r²SCAN predicts that tetragonal BaNb4O6 [P4/mmm] has a rigidity modulus of 121 GPa and an E of 303 GPa.

r²SCAN predicts that the FeB-type ZrGe (001) surface has a γ_surf of 1.41 J/m2.

r²SCAN predicts that tetragonal Sc7Ni2Ga [P4_2/nmc] has a mean atomic volume of 20.0 Å³ per atom.

r²SCAN gives hexagonal Pr2MgNiO6 [P6_3mc] (remark: 4f moments left out) a net magnetization of 0.00 μ_B/atom.

r²SCAN gives triclinic Ba6Mg11F34 [P-1] a calculated band gap Eg of 7.74 eV.

r²SCAN gives the (112) surface of PtCu3Be4 [I4/mmm] a γ_surf of 1.96 J/m2.

r²SCAN predicts that the orthorhombic Cd3FeSe4 (122) surface [Pmm2] has a γ_surf of 0.36 J/m2.

HSE gives trigonal In2SiS [P3m1] a calculated band gap Eg of 0.00 eV.

GGA-PBEsol predicts that the hexagonal YMgAl (11-20) surface [P6_3/mmc] has a γ_surf of 1.15 J/m2.

full matrix elements in PBEsol, on HSE06's bands predicts that rhombohedral MgHfN2 [R-3m] (carriers: holes) has a hole mobility calculated with full matrix elements of 110 cm²/Vs.

r²SCAN, with independent particles gives hexagonal Co2Fe4TeSe5 [P-6m2] an imaginary refractive index k of the film at 193 nm of 1.81 and a film refractive index at 193 nm of 1.91.

GGA-PBEsol predicts that CsAg2TaTe3Se [Ama2] has a net magnetization of 0.00 μ_B/atom.

r²SCAN+rVV10 gives monoclinic Y3Se4 [C2/m] a mean atomic volume of 26.9 Å³ per atom.

r²SCAN gives GaN (temperature: 500) a r2SCAN-BTE phonon thermal conductivity at 500 K, maximised over all directions of 125.75 W m⁻¹ K⁻¹, a κL (avg., isotopically pure, 500 K, r2SCAN-BTE) of 149.12 W m⁻¹ K⁻¹, a r2SCAN BTE 4ph share of heat-carrying phonon scattering at T = 500 K of 14.0 %, a cutoff MFP giving half of the total lattice thermal conductivity at 500 K by the BTE with the r2SCAN meta-GGA of 185.8 nm, a lattice thermal conductivity κa at 500 K from r2SCAN BTE calculations of 125.27 W m⁻¹ K⁻¹ and a lattice thermal conductivity along the b axis at 500 K (BTE, r2SCAN) of 125.27 W m⁻¹ K⁻¹.

an independent-particle absorption spectrum (r²SCAN+rVV10, shifted to HSE06's gap) gives monoclinic Ba16GeO17 [P2_1/m] a calculated optical absorption edge minus bandgap of 0.43 eV, a birefringence Δn at 589 nm of 0.459 and a refractive index at a wavelength of 589 nm of 2.17.

r²SCAN+U predicts that VSi2O6 [C2/c] has a heat of formation of -2.84 eV atom⁻¹.

HSE06 with spin-orbit coupling where it matters, at 300 K predicts that GaCl [Fm-3m] has a hole density-of-states effective mass (HSE06) of 0.89 m0.

r²SCAN predicts that rhombohedral LiAlW4Si7N16 [R3m] has a mean atomic volume of 10.8 Å³ per atom.

HSE06 with spin-orbit coupling where it matters, at 300 K predicts that trigonal SnTa2O6 [P-31m] has a hole density-of-states effective mass (HSE06) of 0.60 m0.

r²SCAN+rVV10 predicts that triclinic Cu2CdP8 [P-1] has a calculated density of 4.02 g/cm^3, an energy above the convex hull of competing phases of 29 meV/atom and an E_coh of 3.59 eV atom⁻¹.

Boltzmann equation in the hybrid HSE06 predicts that Ga2GeO5 [Pnnm] has a coherence fraction κC/κL at 300 K (HSE06, BTE) of 13.94 %, a κ_lat anisotropy (most conductive over least conductive direction) at T = 300 K in HSE06 of 1.7, a κL along the lowest-κL direction (HSE06, 300 K) of 3.07 W m⁻¹ K⁻¹, a mode-averaged phonon linewidth normalized by frequency at 300 K with the HSE06 hybrid functional of 3.2 % and an average lattice thermal conductivity at 300 K from the Boltzmann transport equation (HSE06) of 4.18 W m⁻¹ K⁻¹.

r²SCAN gives cubic BeAl2S4 [Fd-3m] a net magnetization of 0.00 μ_B/atom.

r²SCAN predicts that Re4FeOs3 [P-6m2] has a maximum local moment m_max of 2.26 Bohr magnetons, a volume magnetization μ0M of 0.00 T, a spin polarization ratio at the Fermi energy (absolute value) of 0.00 % and a min(E_non-FM) − EFM of -14 meV per magnetic atom.

HSE predicts that rhombohedral Ba3Th3Au6Sb8 [R3] has a calculated Eg^dir of 1.14 eV.